CH3CH(CH3)NC(CH2)NCH(CH3)CH3(ads) on CoSi2(110) with Co/Si termination
functional: rev-vdW-DF2
nearest-neighbour N_ads–Si_surf distance: 1.91 Å
nearest-neighbour N_ads–Co_surf distance: 2.08 Å
maximum C–C bond distance in the adsorbate: 1.53 Å
longest C–N bond in the adsorbed species: 1.55 Å